Simulation summary

r2SCAN gives a vacancy on the In sublattice (V_In) in cubic indium monophosphide (#216) (charge state -3) a q_Bader(P) averaged over 4 atoms 2.2 Å from the defect center of -0.66 e and a q_Bader(In) averaged over 12 atoms 4.0 Å from the defect center of 0.79 e.